Relaxed structures from a DFT study of these cases:
- an N vacancy with added 2 H near the interface of pseudomorphic Al0.25Ga0.75N on GaN(0001)
- an N vacancy near the interface of pseudomorphic Al0.25Ga0.75N on GaN(0001)

They can include metastable forms and reference structures, such as a clean host or a free molecule. Learned potentials proposed many of the starting structures, and made any amorphous part.

A periodic cell (Al20Ga140H2N159, charge +3), relaxed in r2SCAN:
321
Lattice="12.7344 0 0 0 11.0283 0 0 0 25.7721" pbc="T T T"
N 0 1.84 0.723
N 3.183 1.838 0.676
N 6.367 1.839 0.72
N 9.551 1.838 0.677
N 1.59 4.593 0.723
N 4.777 4.594 0.721
N 7.958 4.593 0.722
N 11.144 4.593 0.724
N 0 7.351 0.677
N 3.183 7.353 0.72
N 6.367 7.352 0.674
N 9.551 7.353 0.721
N 1.594 10.108 0.721
N 4.774 10.108 0.719
N 7.96 10.108 0.72
N 11.141 10.108 0.722
Ga 1.597 0.922 1.341
Ga 4.77 0.921 1.338
Ga 7.963 0.921 1.339
Ga 11.137 0.922 1.341
Ga 3.184 3.67 1.341
Ga 9.55 3.67 1.342
Ga 1.587 6.435 1.341
Ga 4.781 6.436 1.339
Ga 7.953 6.436 1.339
Ga 11.147 6.435 1.341
Ga 0 9.184 1.339
Ga 6.367 9.184 1.339
Ga 9.55 9.19 1.35
Ga 0 3.676 1.355
Ga 6.367 3.675 1.351
Ga 3.184 9.19 1.35
N 1.592 0.921 3.301
N 4.772 0.92 3.297
N 7.959 0.92 3.298
N 11.14 0.921 3.302
N -0.001 3.676 3.313
N 3.182 3.675 3.301
N 6.366 3.676 3.305
N 9.55 3.675 3.303
N 1.59 6.434 3.301
N 4.777 6.435 3.297
N 7.955 6.435 3.298
N 11.143 6.434 3.302
N -0.001 9.189 3.297
N 3.183 9.191 3.304
N 6.366 9.188 3.297
N 9.549 9.191 3.304
Ga 0 1.837 3.924
Ga 3.184 1.837 3.924
Ga 6.365 1.837 3.92
Ga 9.548 1.837 3.924
Ga 1.593 4.596 3.924
Ga 4.774 4.597 3.92
Ga 7.956 4.597 3.921
Ga 11.141 4.596 3.925
Ga 0 7.354 3.922
Ga 3.185 7.353 3.92
Ga 6.365 7.354 3.925
Ga 9.547 7.353 3.918
Ga 1.591 10.109 3.92
Ga 4.776 10.11 3.922
Ga 7.956 10.109 3.92
Ga 11.142 10.108 3.92
N -0.001 1.838 5.898
N 3.184 1.838 5.888
N 6.364 1.839 5.885
N 9.546 1.837 5.89
N 1.591 4.597 5.897
N 4.774 4.598 5.885
N 7.954 4.598 5.888
N 11.141 4.596 5.901
N 0 7.356 5.885
N 3.185 7.354 5.885
N 6.364 7.354 5.888
N 9.546 7.355 5.883
N 1.592 10.109 5.886
N 4.775 10.111 5.886
N 7.955 10.11 5.885
N 11.141 10.107 5.885
Ga 1.597 0.915 6.498
Ga 4.776 0.918 6.505
Ga 7.951 0.916 6.501
Ga 11.136 0.913 6.494
Ga 0.001 3.676 6.501
Ga 3.19 3.674 6.496
Ga 6.362 3.675 6.5
Ga 9.54 3.674 6.495
Ga 1.593 6.443 6.495
Ga 4.774 6.435 6.505
Ga 7.954 6.438 6.5
Ga 11.139 6.446 6.491
Ga 0 9.194 6.503
Ga 3.185 9.192 6.505
Ga 6.364 9.192 6.505
Ga 9.545 9.193 6.502
N 1.597 0.914 8.473
N 4.773 0.92 8.473
N 7.951 0.917 8.47
N 11.135 0.91 8.469
N 0.001 3.677 8.515
N 3.191 3.673 8.47
N 6.359 3.674 8.475
N 9.536 3.674 8.477
N 1.593 6.447 8.468
N 4.773 6.434 8.474
N 7.954 6.439 8.472
N 11.139 6.454 8.463
N 0 9.194 8.473
N 3.185 9.193 8.476
N 6.364 9.193 8.473
N 9.544 9.193 8.474
Ga 12.733 1.801 9.042
Ga 1.627 4.62 9.04
Ga 11.115 4.624 9.02
Ga 3.188 1.836 9.089
Ga 6.363 1.835 9.091
Ga 9.54 1.824 9.07
Ga 4.776 4.601 9.091
Ga 7.938 4.606 9.067
Ga 0.001 7.361 9.084
Ga 3.19 7.36 9.092
Ga 6.361 7.36 9.089
Ga 9.541 7.361 9.086
Ga 1.594 10.103 9.092
Ga 4.776 10.113 9.094
Ga 7.951 10.11 9.093
Ga 11.139 10.098 9.086
N 9.548 1.834 11.048
N 11.125 4.62 11.04
N 3.18 1.84 11.06
N 6.365 1.836 11.065
N 12.727 1.822 11.074
N 1.609 4.613 11.06
N 4.765 4.598 11.066
N 7.937 4.611 11.057
N 9.548 7.35 11.062
N 0.001 7.355 11.056
N 3.182 7.352 11.064
N 6.361 7.357 11.058
N 1.588 10.113 11.064
N 4.776 10.115 11.062
N 7.955 10.113 11.063
N 11.143 10.102 11.061
Ga 0.003 3.686 11.279
Ga 9.512 3.686 11.549
Ga 1.607 0.912 11.681
Ga 4.774 0.917 11.694
Ga 7.95 0.915 11.691
Ga 11.124 0.894 11.668
Ga 3.19 3.666 11.682
Ga 6.351 3.67 11.662
Ga 4.775 6.438 11.689
Ga 1.592 6.457 11.686
Ga 7.948 6.451 11.672
Ga 11.145 6.461 11.676
Ga 0.004 9.192 11.688
Ga 3.189 9.193 11.676
Ga 6.362 9.195 11.689
Ga 9.54 9.192 11.675
H 10.666 3 13.194
N 9.849 3.507 13.569
N 6.363 3.66 13.626
N 3.192 9.189 13.631
N 9.544 9.187 13.632
N 1.628 0.938 13.655
N 4.738 0.943 13.661
N 7.986 0.931 13.663
N 11.115 0.915 13.659
N 3.155 3.635 13.655
N 4.809 6.444 13.66
N 1.558 6.452 13.656
N 7.934 6.457 13.651
N 11.186 6.476 13.652
N 0.009 9.155 13.659
N 6.363 9.159 13.656
H 0.013 3.875 13.827
Al 9.528 1.734 14.337
Al 3.191 1.834 14.286
Ga 6.361 1.817 14.297
Ga 4.758 4.6 14.289
Ga 1.704 4.678 14.343
Al 0.017 7.372 14.283
Ga 3.205 7.366 14.29
Al 6.349 7.378 14.271
Ga 9.541 7.375 14.299
Ga 11.137 10.049 14.295
Ga 1.615 10.07 14.293
Ga 4.778 10.115 14.288
Ga 7.946 10.098 14.291
Ga 0.01 1.556 14.392
Ga 7.748 4.711 14.352
Ga 11.119 4.747 14.392
N 3.184 1.836 16.166
N 9.547 1.826 16.187
N -0.001 1.87 16.246
N 6.368 1.867 16.239
N 1.56 4.574 16.239
N 4.81 4.57 16.231
N 7.941 4.567 16.228
N 6.374 7.343 16.157
N 0.004 7.352 16.165
N 3.185 7.383 16.235
N 9.558 7.384 16.239
N 1.625 10.092 16.237
N 4.746 10.087 16.236
N 7.991 10.086 16.238
N 11.114 10.088 16.238
N 11.185 4.582 16.262
Ga 1.63 0.909 16.889
Ga 4.772 0.911 16.866
Ga 7.948 0.905 16.881
Ga 11.12 0.902 16.898
Ga 9.552 3.648 16.878
Al 0.013 3.672 16.874
Ga 3.199 3.655 16.877
Al 6.357 3.656 16.867
Ga 4.786 6.435 16.863
Ga 1.589 6.453 16.878
Ga 7.957 6.454 16.878
Ga 11.159 6.469 16.897
Ga 0.007 9.185 16.873
Al 3.191 9.186 16.858
Ga 6.366 9.178 16.863
Al 9.548 9.191 16.863
N 0.003 3.67 18.738
N 6.371 3.674 18.736
N 3.184 9.187 18.736
N 9.553 9.187 18.739
N 1.626 0.936 18.814
N 4.743 0.935 18.806
N 7.992 0.934 18.814
N 11.112 0.934 18.818
N 3.185 3.636 18.808
N 9.553 3.636 18.804
N 1.56 6.448 18.809
N 4.811 6.448 18.802
N 7.929 6.447 18.807
N 11.179 6.451 18.819
N 0.002 9.149 18.809
N 6.369 9.148 18.804
Ga 0.004 1.841 19.443
Al 3.189 1.835 19.433
Ga 6.366 1.841 19.435
Al 9.548 1.833 19.434
Ga 1.59 4.59 19.438
Ga 4.785 4.592 19.433
Ga 7.953 4.589 19.437
Ga 11.152 4.588 19.438
Al 0.006 7.352 19.436
Ga 3.189 7.358 19.432
Al 6.367 7.35 19.426
Ga 9.55 7.36 19.44
Ga 1.602 10.098 19.437
Ga 4.771 10.101 19.43
Ga 7.965 10.099 19.434
Ga 11.138 10.096 19.44
N 3.185 1.836 21.307
N 9.552 1.837 21.307
N 6.369 7.349 21.302
N 0.002 7.351 21.309
N 0.002 1.874 21.378
N 6.368 1.874 21.375
N 1.56 4.574 21.375
N 4.81 4.574 21.373
N 7.928 4.573 21.374
N 11.177 4.573 21.375
N 3.185 7.387 21.373
N 9.552 7.388 21.378
N 1.626 10.088 21.376
N 4.744 10.088 21.372
N 7.993 10.087 21.375
N 11.111 10.088 21.378
Ga 1.602 0.921 21.994
Ga 4.77 0.92 21.992
Ga 7.966 0.92 21.992
Ga 11.136 0.921 21.995
Al 0.002 3.674 21.994
Ga 3.186 3.666 21.993
Al 6.368 3.674 21.991
Ga 9.552 3.666 21.995
Ga 1.588 6.435 21.994
Ga 4.784 6.435 21.991
Ga 7.952 6.435 21.993
Ga 11.151 6.436 21.994
Ga 0.002 9.18 21.996
Al 3.186 9.188 21.99
Ga 6.367 9.179 21.99
Al 9.551 9.188 21.994
N 1.627 0.938 23.939
N 4.741 0.938 23.937
N 7.994 0.938 23.938
N 11.108 0.938 23.939
N 3.184 3.635 23.938
N 9.552 3.635 23.939
N 0 3.675 23.877
N 6.368 3.675 23.875
N 1.558 6.451 23.939
N 4.811 6.452 23.936
N 7.925 6.451 23.938
N 11.178 6.451 23.939
N 0.001 9.149 23.94
N 6.367 9.148 23.936
N 3.184 9.188 23.874
N 9.551 9.189 23.877
Ga 0.001 1.841 24.546
Ga 6.367 1.841 24.543
Ga 1.589 4.591 24.546
Ga 4.78 4.592 24.544
Ga 7.955 4.591 24.545
Ga 11.147 4.591 24.547
Ga 3.185 7.356 24.544
Ga 9.551 7.355 24.545
Ga 1.597 10.106 24.545
Ga 4.772 10.105 24.543
Ga 7.963 10.105 24.543
Ga 11.139 10.106 24.546
Al 3.184 1.837 24.553
Al 9.551 1.837 24.554
Al 0.001 7.35 24.554
Al 6.367 7.351 24.551

A periodic cell (Al20Ga140H2N159, charge +3), relaxed in r2SCAN:
321
Lattice="12.7344 0 0 0 11.0283 0 0 0 25.7721" pbc="T T T"
N 3.18 1.841 0.674
N 6.363 1.842 0.721
N 9.548 1.841 0.675
N 12.731 1.843 0.72
N 1.586 4.596 0.719
N 4.772 4.597 0.72
N 7.954 4.596 0.72
N 11.141 4.596 0.721
N 3.179 7.356 0.718
N 6.363 7.355 0.673
N 9.549 7.356 0.719
N 12.73 7.354 0.672
N 1.59 10.111 0.718
N 4.77 10.111 0.717
N 7.957 10.11 0.719
N 11.138 10.111 0.719
Ga 1.593 0.924 1.342
Ga 4.766 0.924 1.342
Ga 7.961 0.924 1.342
Ga 11.134 0.925 1.343
Ga 3.179 3.673 1.343
Ga 9.547 3.672 1.344
Ga 1.583 6.438 1.342
Ga 4.777 6.439 1.341
Ga 7.95 6.439 1.341
Ga 11.145 6.438 1.344
Ga 6.363 9.187 1.341
Ga 12.731 9.186 1.34
Ga 6.363 3.678 1.353
Ga 12.731 3.679 1.356
Ga 3.18 9.193 1.351
Ga 9.547 9.193 1.353
N 1.59 0.925 3.3
N 4.771 0.924 3.297
N 7.958 0.924 3.297
N 11.139 0.925 3.3
N 3.18 3.679 3.3
N 6.365 3.68 3.304
N 9.549 3.679 3.301
N 12.732 3.68 3.311
N 1.588 6.438 3.3
N 4.775 6.439 3.297
N 7.955 6.439 3.297
N 11.142 6.438 3.301
N 3.182 9.195 3.303
N 6.365 9.193 3.297
N 9.548 9.194 3.304
N 12.732 9.192 3.297
Ga 3.183 1.842 3.927
Ga 6.365 1.841 3.924
Ga 9.547 1.841 3.927
Ga 12.732 1.841 3.928
Ga 1.591 4.6 3.927
Ga 4.774 4.601 3.923
Ga 7.956 4.601 3.924
Ga 11.139 4.6 3.928
Ga 3.183 7.357 3.923
Ga 6.365 7.357 3.928
Ga 9.547 7.356 3.924
Ga 12.733 7.358 3.926
Ga 1.59 10.113 3.923
Ga 4.775 10.114 3.924
Ga 7.955 10.114 3.924
Ga 11.141 10.113 3.923
N -0.001 1.844 5.898
N 3.185 1.843 5.888
N 6.367 1.844 5.886
N 9.548 1.843 5.889
N 1.591 4.601 5.897
N 4.776 4.602 5.886
N 7.957 4.602 5.886
N 11.142 4.601 5.898
N 0 7.361 5.889
N 3.185 7.359 5.885
N 6.367 7.359 5.887
N 9.548 7.359 5.886
N 1.592 10.115 5.885
N 4.776 10.115 5.886
N 7.957 10.116 5.886
N 11.141 10.115 5.886
Ga 1.596 0.922 6.501
Ga 4.778 0.923 6.506
Ga 7.955 0.923 6.508
Ga 11.136 0.921 6.501
Ga -0.001 3.683 6.507
Ga 3.19 3.68 6.501
Ga 6.366 3.681 6.507
Ga 9.543 3.68 6.501
Ga 1.594 6.446 6.499
Ga 4.777 6.44 6.506
Ga 7.956 6.439 6.506
Ga 11.14 6.447 6.5
Ga -0.001 9.2 6.504
Ga 3.186 9.197 6.506
Ga 6.367 9.196 6.508
Ga 9.547 9.198 6.506
N 1.598 0.923 8.473
N 4.778 0.926 8.472
N 7.958 0.926 8.474
N 11.135 0.922 8.474
N 0 3.685 8.512
N 3.193 3.681 8.473
N 6.368 3.682 8.476
N 9.543 3.681 8.474
N 4.778 6.441 8.473
N 7.958 6.439 8.473
N 1.597 6.45 8.47
N 11.141 6.452 8.473
N 0 9.203 8.472
N 3.187 9.2 8.475
N 6.368 9.198 8.473
N 9.548 9.201 8.475
Ga 1.622 4.62 9.048
Ga 11.114 4.621 9.048
Ga 0 1.814 9.051
Ga 3.192 1.842 9.086
Ga 6.367 1.843 9.094
Ga 9.543 1.841 9.089
Ga 4.784 4.607 9.091
Ga 7.952 4.606 9.092
Ga 0.004 7.369 9.08
Ga 3.194 7.365 9.089
Ga 6.368 7.362 9.091
Ga 9.54 7.366 9.086
Ga 1.596 10.112 9.09
Ga 4.781 10.118 9.093
Ga 7.955 10.118 9.095
Ga 11.14 10.111 9.092
N 0.01 7.37 11.048
N -0.001 1.831 11.073
N 3.187 1.846 11.056
N 6.368 1.843 11.063
N 9.55 1.846 11.063
N 1.61 4.615 11.068
N 4.776 4.606 11.063
N 7.963 4.605 11.066
N 11.127 4.619 11.07
N 3.189 7.36 11.061
N 6.371 7.36 11.057
N 9.547 7.362 11.057
N 1.592 10.123 11.062
N 4.781 10.12 11.061
N 7.957 10.12 11.064
N 11.146 10.121 11.066
Ga 0.002 3.689 11.339
Ga 1.612 0.922 11.674
Ga 4.781 0.923 11.688
Ga 7.953 0.923 11.69
Ga 11.125 0.92 11.68
Ga 3.203 3.673 11.67
Ga 6.368 3.679 11.67
Ga 9.534 3.673 11.674
Ga 4.784 6.445 11.684
Ga 7.956 6.444 11.685
Ga 1.597 6.465 11.671
Ga 11.147 6.481 11.654
Ga 0.004 9.207 11.684
Ga 3.192 9.203 11.668
Ga 6.367 9.195 11.688
Ga 9.545 9.201 11.671
N 3.187 3.64 13.644
N 6.38 3.674 13.631
N 1.563 6.468 13.648
N 11.197 6.48 13.624
N 3.19 9.208 13.626
N 9.552 9.193 13.631
N 4.743 0.947 13.659
N 7.996 0.945 13.664
N 1.625 0.959 13.651
N 11.106 0.952 13.663
N 9.587 3.652 13.666
H 12.643 3.749 13.685
N 4.81 6.458 13.655
N 7.936 6.45 13.661
N 0.004 9.171 13.657
N 6.369 9.159 13.657
Ga 11.118 4.673 14.176
Ga 0.001 1.625 14.348
Al 3.197 1.841 14.274
Ga 6.366 1.836 14.276
Al 9.539 1.846 14.266
Ga 4.814 4.612 14.267
Ga 7.954 4.605 14.262
Ga 1.81 4.728 14.341
Al 0.01 7.38 14.264
Ga 3.219 7.391 14.278
Al 6.372 7.361 14.262
Ga 9.54 7.364 14.27
Ga 1.608 10.092 14.279
Ga 4.787 10.12 14.276
Ga 7.954 10.11 14.267
Ga 11.131 10.085 14.282
N 11.422 4.655 16.092
N 3.184 1.842 16.16
N 9.528 1.83 16.169
N 0.002 1.887 16.228
N 6.362 1.875 16.238
N 1.622 4.598 16.22
N 4.783 4.592 16.218
N 7.858 4.585 16.226
N 6.366 7.346 16.156
N 0.008 7.366 16.152
N 3.186 7.401 16.227
N 9.555 7.373 16.225
N 1.623 10.101 16.228
N 4.745 10.092 16.23
N 7.985 10.065 16.224
N 11.107 10.106 16.234
H 10.748 3.926 16.312
Al 6.282 3.676 16.847
Al 3.188 9.199 16.848
Al 9.549 9.185 16.847
Ga 7.91 0.849 16.859
Ga 1.627 0.91 16.871
Ga 4.765 0.91 16.857
Ga 11.121 0.919 16.886
Al 0.134 3.668 16.852
Ga 3.218 3.655 16.873
Ga 4.778 6.449 16.855
Ga 1.596 6.478 16.868
Ga 7.942 6.452 16.865
Ga 11.161 6.493 16.859
Ga 0.003 9.2 16.856
Ga 6.354 9.17 16.851
Ga 9.081 3.441 17.047
N 0.003 3.674 18.71
N 6.36 3.676 18.728
N 3.178 9.192 18.729
N 9.549 9.185 18.727
N 1.619 0.939 18.802
N 4.737 0.938 18.8
N 7.987 0.933 18.799
N 11.106 0.94 18.811
N 3.179 3.637 18.804
N 9.515 3.622 18.847
N 11.171 6.44 18.785
N 1.556 6.452 18.799
N 4.803 6.452 18.798
N 7.92 6.451 18.804
N 12.73 9.15 18.796
N 6.361 9.151 18.797
Ga 0.001 1.842 19.433
Al 3.182 1.835 19.428
Ga 6.356 1.841 19.431
Ga 1.589 4.598 19.434
Ga 4.771 4.598 19.435
Ga 11.154 4.59 19.413
Ga 3.184 7.365 19.427
Al 6.357 7.357 19.422
Ga 9.544 7.358 19.428
Al 12.733 7.352 19.42
Ga 1.595 10.101 19.428
Ga 4.764 10.105 19.425
Ga 7.958 10.091 19.429
Ga 11.134 10.094 19.429
Al 9.544 1.8 19.465
Ga 7.906 4.619 19.476
N 3.178 1.838 21.301
N 9.545 1.83 21.321
N 12.727 7.349 21.294
N 6.362 7.351 21.299
N 6.363 1.876 21.371
N 12.729 1.876 21.368
N 1.552 4.575 21.368
N 4.802 4.575 21.372
N 7.915 4.578 21.393
N 11.167 4.569 21.35
N 3.178 7.39 21.368
N 9.547 7.387 21.366
N 1.619 10.09 21.368
N 4.737 10.09 21.367
N 7.987 10.087 21.369
N 11.106 10.088 21.369
Ga 1.595 0.921 21.991
Ga 4.762 0.921 21.99
Ga 7.954 0.916 21.999
Ga 11.136 0.917 21.999
Ga 3.177 3.666 21.992
Al 6.354 3.672 22
Ga 9.546 3.666 21.996
Al 12.728 3.675 21.987
Ga 1.58 6.439 21.989
Ga 4.777 6.439 21.991
Ga 7.945 6.446 22
Ga 11.145 6.434 21.986
Al 3.179 9.19 21.987
Ga 6.36 9.181 21.989
Al 9.547 9.189 21.988
Ga 12.73 9.179 21.989
N 1.621 0.94 23.934
N 4.735 0.94 23.934
N 7.988 0.938 23.939
N 11.105 0.938 23.938
N 3.177 3.637 23.934
N 9.547 3.637 23.936
N 6.36 3.675 23.878
N 12.728 3.677 23.869
N 1.552 6.453 23.932
N 4.805 6.454 23.934
N 7.92 6.456 23.939
N 11.173 6.451 23.929
N 12.73 9.149 23.932
N 3.179 9.191 23.869
N 6.362 9.151 23.933
N 9.547 9.19 23.87
Ga 6.361 1.842 24.549
Ga 12.731 1.845 24.547
Ga 1.582 4.594 24.544
Ga 4.773 4.595 24.547
Ga 7.949 4.594 24.547
Ga 11.143 4.593 24.548
Ga 3.179 7.358 24.543
Ga 9.548 7.358 24.546
Ga 1.591 10.107 24.543
Ga 4.766 10.107 24.543
Ga 7.959 10.105 24.546
Ga 11.135 10.105 24.546
Al 3.179 1.839 24.552
Al 9.546 1.838 24.554
Al 6.361 7.354 24.554
Al 12.73 7.352 24.551

A periodic cell (Al20Ga140H2N159, charge +3), relaxed in r2SCAN:
321
Lattice="12.7344 0 0 0 11.0283 0 0 0 25.7721" pbc="T T T"
N -0.001 1.837 0.721
N 3.182 1.835 0.672
N 6.366 1.837 0.718
N 9.551 1.835 0.675
N 1.589 4.59 0.719
N 4.776 4.591 0.717
N 7.957 4.591 0.72
N 11.145 4.59 0.722
N 0 7.348 0.676
N 6.367 7.349 0.672
N 9.551 7.35 0.721
N 3.183 7.351 0.718
N 1.593 10.107 0.719
N 4.773 10.105 0.717
N 7.96 10.105 0.72
N 11.14 10.105 0.721
Ga 1.597 0.919 1.344
Ga 4.769 0.918 1.34
Ga 7.963 0.919 1.342
Ga 11.137 0.919 1.344
Ga 3.183 3.667 1.342
Ga 9.55 3.667 1.344
Ga 1.587 6.432 1.343
Ga 4.78 6.433 1.34
Ga 7.953 6.433 1.342
Ga 11.148 6.432 1.345
Ga 0 9.181 1.342
Ga 6.366 9.181 1.342
Ga 0 3.673 1.357
Ga 6.366 3.673 1.353
Ga 3.184 9.187 1.352
Ga 9.55 9.187 1.354
N 1.594 0.918 3.301
N 4.775 0.917 3.296
N 7.962 0.917 3.297
N 11.143 0.917 3.302
N 0.002 3.673 3.311
N 3.185 3.672 3.299
N 6.369 3.673 3.304
N 9.553 3.671 3.301
N 1.592 6.43 3.3
N 4.779 6.431 3.296
N 7.958 6.431 3.298
N 11.146 6.43 3.302
N 0.002 9.185 3.298
N 3.185 9.187 3.304
N 6.369 9.185 3.297
N 9.552 9.187 3.305
Ga 0.002 1.834 3.928
Ga 3.187 1.835 3.926
Ga 6.369 1.834 3.924
Ga 9.551 1.834 3.928
Ga 1.595 4.593 3.928
Ga 4.778 4.594 3.923
Ga 7.96 4.593 3.924
Ga 11.143 4.592 3.929
Ga 0.002 7.35 3.927
Ga 3.188 7.349 3.923
Ga 6.369 7.35 3.928
Ga 9.551 7.349 3.925
Ga 1.594 10.105 3.923
Ga 4.779 10.107 3.924
Ga 7.959 10.107 3.925
Ga 11.144 10.105 3.924
N 0.004 1.835 5.899
N 3.19 1.835 5.888
N 6.372 1.835 5.885
N 9.553 1.834 5.889
N 1.595 4.593 5.897
N 4.781 4.594 5.885
N 7.962 4.593 5.887
N 11.147 4.592 5.899
N 3.189 7.349 5.885
N 6.372 7.349 5.888
N 9.553 7.35 5.888
N 0.004 7.351 5.89
N 1.596 10.105 5.886
N 4.781 10.106 5.885
N 7.962 10.106 5.886
N 11.145 10.105 5.887
Ga 1.602 0.912 6.5
Ga 4.784 0.914 6.505
Ga 7.96 0.914 6.507
Ga 11.141 0.912 6.502
Ga 0.004 3.673 6.508
Ga 3.195 3.672 6.499
Ga 6.372 3.672 6.506
Ga 9.548 3.671 6.502
Ga 1.598 6.437 6.501
Ga 4.781 6.431 6.507
Ga 7.961 6.431 6.508
Ga 11.144 6.437 6.502
Ga 0.003 9.19 6.506
Ga 3.191 9.188 6.505
Ga 6.371 9.187 6.508
Ga 9.552 9.188 6.508
N 1.606 0.91 8.472
N 4.786 0.915 8.47
N 7.964 0.915 8.474
N 11.141 0.91 8.475
N 0.006 3.673 8.513
N 3.199 3.673 8.47
N 6.374 3.672 8.476
N 9.549 3.67 8.475
N 1.6 6.44 8.474
N 4.783 6.431 8.473
N 7.964 6.429 8.476
N 11.145 6.439 8.475
N 0.004 9.189 8.474
N 3.193 9.188 8.473
N 6.373 9.187 8.473
N 9.553 9.188 8.478
Ga 0.007 1.802 9.049
Ga 1.627 4.609 9.05
Ga 3.201 1.833 9.08
Ga 6.375 1.833 9.093
Ga 9.549 1.831 9.089
Ga 4.79 4.597 9.09
Ga 7.959 4.595 9.092
Ga 11.12 4.608 9.052
Ga 0.005 7.355 9.087
Ga 3.199 7.354 9.091
Ga 6.373 7.352 9.092
Ga 9.547 7.353 9.094
Ga 1.601 10.097 9.086
Ga 4.786 10.107 9.092
Ga 7.96 10.107 9.095
Ga 11.145 10.099 9.092
N 3.201 1.84 11.047
N 0.011 1.813 11.07
N 6.378 1.833 11.062
N 9.558 1.834 11.063
N 1.616 4.603 11.071
N 4.783 4.597 11.062
N 7.972 4.593 11.065
N 11.135 4.599 11.073
N 3.193 7.348 11.062
N 9.557 7.345 11.067
N 0.006 7.352 11.059
N 6.375 7.35 11.058
N 1.596 10.102 11.056
N 4.786 10.109 11.06
N 7.962 10.107 11.064
N 11.15 10.107 11.068
Ga 0.01 3.672 11.341
Ga 1.634 0.903 11.655
Ga 4.791 0.913 11.684
Ga 7.961 0.911 11.689
Ga 11.13 0.906 11.674
Ga 3.212 3.665 11.671
Ga 6.376 3.671 11.669
Ga 9.541 3.662 11.68
Ga 4.788 6.435 11.686
Ga 7.959 6.431 11.686
Ga 11.151 6.449 11.676
Ga 1.6 6.454 11.673
Ga 0.007 9.191 11.685
Ga 3.198 9.191 11.669
Ga 6.373 9.185 11.689
Ga 9.549 9.187 11.672
N 1.654 0.948 13.624
N 3.195 3.638 13.648
N 6.379 3.667 13.627
N 1.563 6.463 13.647
N 3.187 9.206 13.627
N 9.557 9.193 13.633
N 4.755 0.94 13.652
N 8.005 0.933 13.663
N 11.139 0.956 13.667
N 9.566 3.626 13.663
H 12.722 3.564 13.685
N 7.934 6.442 13.658
N 11.192 6.444 13.653
N 4.811 6.452 13.658
N 0.003 9.157 13.662
N 6.372 9.153 13.659
Ga 0.049 1.778 14.18
Al 3.212 1.835 14.263
Ga 6.374 1.831 14.268
Al 9.553 1.821 14.266
Ga 4.823 4.606 14.279
Ga 7.938 4.596 14.282
Ga 1.825 4.731 14.346
Ga 10.97 4.695 14.344
Al 0.007 7.362 14.276
Ga 3.221 7.391 14.277
Al 6.373 7.355 14.264
Ga 9.53 7.365 14.27
Ga 1.599 10.101 14.271
Ga 4.788 10.115 14.274
Ga 7.955 10.105 14.275
Ga 11.144 10.095 14.264
N 0.183 2.056 16.095
N 3.185 1.848 16.152
N 9.537 1.818 16.169
N 6.349 1.878 16.224
N 1.615 4.64 16.224
N 4.819 4.582 16.229
N 7.943 4.552 16.233
N 11.192 4.571 16.227
N 6.372 7.344 16.156
N 9.543 7.34 16.221
N 0.002 7.357 16.163
N 3.195 7.411 16.226
N 11.076 10.016 16.227
N 1.607 10.106 16.226
N 4.743 10.098 16.228
N 7.986 10.08 16.237
H 11.943 1.864 16.318
Al 9.497 9.104 16.848
Al 3.189 9.205 16.846
Ga 1.645 0.911 16.86
Ga 4.765 0.918 16.852
Ga 7.879 0.905 16.86
Ga 3.225 3.665 16.87
Al 6.37 3.672 16.851
Ga 9.545 3.654 16.886
Al 0.069 3.806 16.854
Ga 4.787 6.443 16.855
Ga 7.937 6.41 16.856
Ga 1.609 6.5 16.874
Ga 11.153 6.459 16.871
Ga 0.006 9.18 16.87
Ga 6.352 9.17 16.853
Ga 10.709 0.624 17.045
N 0.003 3.683 18.711
N 6.366 3.672 18.731
N 3.175 9.195 18.727
N 9.545 9.181 18.728
N 1.609 0.942 18.786
N 4.733 0.938 18.796
N 7.985 0.934 18.8
N 11.078 0.913 18.846
N 3.182 3.639 18.8
N 9.554 3.632 18.812
N 7.922 6.444 18.798
N 11.175 6.448 18.803
N 1.56 6.455 18.804
N 4.804 6.452 18.797
N 6.361 9.149 18.798
N 12.73 9.148 18.806
Al 3.181 1.839 19.421
Ga 6.352 1.846 19.431
Ga 0 1.853 19.413
Ga 1.596 4.597 19.434
Ga 4.785 4.595 19.427
Ga 7.943 4.591 19.432
Ga 11.149 4.592 19.434
Al 0.001 7.346 19.43
Al 6.362 7.35 19.419
Ga 9.54 7.344 19.434
Ga 3.189 7.366 19.429
Ga 1.596 10.103 19.429
Ga 4.765 10.105 19.423
Ga 7.953 10.096 19.43
Al 9.515 1.85 19.464
Ga 11.134 10.051 19.477
N 3.175 1.835 21.295
N 9.54 1.836 21.321
N 6.364 7.349 21.297
N 12.732 7.349 21.303
N 6.361 1.872 21.37
N 12.723 1.874 21.351
N 1.555 4.573 21.368
N 4.805 4.573 21.368
N 7.923 4.572 21.371
N 11.173 4.573 21.369
N 3.18 7.389 21.369
N 9.548 7.385 21.371
N 1.619 10.09 21.368
N 4.738 10.088 21.366
N 7.989 10.086 21.37
N 11.105 10.08 21.394
Ga 1.592 0.922 21.987
Ga 4.761 0.919 21.988
Ga 7.953 0.915 21.999
Ga 11.13 0.921 21.996
Ga 3.182 3.665 21.989
Al 6.362 3.673 21.989
Ga 9.546 3.671 22
Al 12.731 3.673 21.988
Ga 1.584 6.435 21.991
Ga 4.78 6.435 21.988
Ga 7.945 6.434 21.991
Ga 11.148 6.435 21.994
Ga 0.004 9.174 22.002
Al 3.181 9.189 21.987
Ga 6.36 9.177 21.988
Al 9.54 9.181 22
N 1.621 0.938 23.93
N 4.736 0.936 23.932
N 7.989 0.935 23.939
N 11.106 0.936 23.936
N 3.181 3.633 23.932
N 9.549 3.634 23.939
N 6.365 3.673 23.871
N 12.732 3.671 23.869
N 1.555 6.449 23.934
N 7.922 6.449 23.934
N 11.176 6.449 23.936
N 4.808 6.45 23.932
N -0.001 9.146 23.941
N 6.364 9.147 23.932
N 3.18 9.188 23.869
N 9.546 9.185 23.878
Ga 6.362 1.84 24.545
Ga 12.732 1.84 24.548
Ga 1.586 4.589 24.544
Ga 4.777 4.59 24.543
Ga 7.951 4.59 24.547
Ga 11.146 4.589 24.548
Ga 3.182 7.354 24.543
Ga 9.548 7.351 24.548
Ga 1.595 10.105 24.546
Ga 4.768 10.104 24.543
Ga 7.958 10.102 24.548
Ga 11.136 10.102 24.548
Al 3.18 1.835 24.551
Al 9.548 1.835 24.555
Al -0.001 7.347 24.556
Al 6.364 7.349 24.551
